rev-vdW-DF2//r2SCAN+rVV10 gives the reaction Br(g) → Br(surface) on bare Ag(111) following bromine adsorption, 10.4 × 10¹⁴ cm⁻² Br added (0.86 nm² surface cell) (remark: r2SCAN+rVV10 missed its lab check; a rebuilt layer, which a real surface needn't reach) a cumulative average reaction energy up to this coverage, starting from zero of -2.42 eV.
RPBE//r2SCAN+rVV10 predicts that the reaction 1/2 Cl2(g) → Cl(surface) on initially bare diamond(100), with symmetric dimers (2×1), after adsorbing 2.0 Cl per nm² (1.01 nm² cell) (remark: r2SCAN+rVV10 missed its lab check on metals; r2SCAN+rVV10's magnetism here may be an artefact) has a cumulative average reaction energy up to this coverage, starting from zero of -1.69 eV.
rev-vdW-DF2//r2SCAN+rVV10 gives the reaction HBr(g) → HBr(surface, split or whole) on initially bare monoclinic HfO2 (-111) surface at a HBr coverage of 5.3 nm⁻² (1.31 nm² surface cell) (remark: not checked against measurements; a rebuilt layer, which a real surface needn't reach) an interval-averaged reaction energy (coverage from 3.1/nm² to the current coverage) of -1.08 eV.
HSE06//r2SCAN+rVV10 gives the reaction HF(g) → HF(surface, split or whole) on rearranged form of fluorinated hexagonal La2O3(0001), with F, after adsorbing 3.3 HF per nm² (1.20 nm² cell) (remark: not checked against measurements; a rebuilt layer, which a real surface needn't reach) a cumulative average reaction energy up to this coverage, starting from zero of -1.31 eV and an interval-averaged reaction energy (coverage from 1.7/nm² to the current coverage) of -1.54 eV.
rev-vdW-DF2//r2SCAN+rVV10 predicts that the reaction N(surface) + H2O(g) + 1/2 H2(g) → O(surface) + NH3(g) on initially bare (100) surface of NbN after N→O exchange of 2.6 per nm² (0.78 nm² surface cell) (remark: not checked against measurements; a rebuilt layer, which a real surface needn't reach) has a cumulative average reaction energy up to this coverage, starting from zero of -0.12 eV and an interval-averaged reaction energy (coverage from 1.3/nm² to the current coverage) of -0.35 eV.
rev-vdW-DF2//r2SCAN+rVV10 predicts that the reaction HCl(g) → Cl(surface) + 1/2 H2(g) on bare Rh(100) following chlorine adsorption, 0.9 × 10¹⁴ cm⁻² Cl added (1.15 nm² surface cell) (remark: r2SCAN+rVV10 missed its lab check) has a cumulative average reaction energy up to this coverage, starting from zero of -1.54 eV.
rev-vdW-DF2//r2SCAN+rVV10 predicts that the reaction OH(surface) + HCl(g) → Cl(surface) + H2O(g) on GaN(10-10) with 4.1 × 10¹⁴ OH cm⁻² replaced by Cl, starting from one OH per top Ga and one H per top N (0.99 nm² surface cell) (remark: not checked against measurements) has a cumulative average reaction energy up to this coverage, starting from zero of -0.47 eV and an interval-averaged reaction energy (coverage from 2.0/nm² to the current coverage) of -0.42 eV.
rev-vdW-DF2//r2SCAN+rVV10 predicts that the reaction O(surface) + F2(g) → 2 F(surface) + 1/2 O2(g) on initially bare tetragonal SrTiO3(001), SrO-ended, after replacing 5.0 O per nm² by 2 F each (1.21 nm² cell) (remark: not checked against measurements; a rebuilt layer, which a real surface needn't reach) has a cumulative average reaction energy up to this coverage, starting from zero of -5.51 eV.
rev-vdW-DF2//r2SCAN+rVV10 predicts that the reaction 1/2 N2(g) → N(surface) on 16.4 N atoms nm⁻² on initially bare CoSi2(111) ending in a Si-Co-Si trilayer (1.10 nm² surface cell) (remark: not checked against measurements; a rebuilt layer, which a real surface needn't reach; r2SCAN+rVV10's magnetism here may be an artefact) has a cumulative average reaction energy up to this coverage, starting from zero of -1.24 eV and an interval-averaged reaction energy (coverage from 12.8/nm² to the current coverage) of -1.18 eV.
RPBE//r2SCAN+rVV10 predicts that the reaction O(surface) + 2 HCl(g) → 2 Cl(surface) + H2O(g) on Cl-substituted a-InGaZnO4 (initially bare, 7.7 O nm⁻² replaced, 2 Cl for each) (1.16 nm² surface cell) (remark: not checked against measurements; a rebuilt layer, which a real surface needn't reach; one patch of a glass that a learned potential made) has an interval-averaged reaction energy (coverage from 6.0/nm² to the current coverage) of -0.79 eV.
HSE06//r2SCAN+rVV10 predicts that the reaction O(surface) + 2 HF(g) → 2 F(surface) + H2O(g) on fluorinated monoclinic ZrO2 (001) slab, 7.5 bridging F per nm², 0.9 O per nm² replaced by 2 F each (1.07 nm² surface cell) (remark: not checked against measurements; a rebuilt layer, which a real surface needn't reach) has a cumulative average reaction energy up to this coverage, starting from zero of -1.60 eV.
HSE06//r2SCAN+rVV10 predicts that the reaction HCl(g) → Cl(surface) + 1/2 H2(g) on initially bare In0.5Ga0.5As(110), after adsorbing 4.1 Cl per nm² (1.46 nm² cell) (remark: r2SCAN+rVV10 missed its lab check on metals; a rebuilt layer, which a real surface needn't reach; the alloy is an ordered stand-in) has a cumulative average reaction energy up to this coverage, starting from zero of -0.70 eV.